Calculated properties

| Formula | Space group | Functional | Volume [Å³/atom] |
|---|---|---|---|
| Ba<sub>10</sub>Ni<sub>5</sub>O<sub>17</sub> | Immm | r2SCAN | 16.0 |
| Mn<sub>3</sub>AlB | Pm-3m | r2SCAN | 13.1 |
| AlGe<sub>5</sub>Bi<sub>2</sub> | Cm | r2SCAN+rVV10 | 25.5 |
| HgZn<sub>2</sub>O<sub>3</sub> | Cmc2<sub>1</sub> | r2SCAN+rVV10 | 13.3 |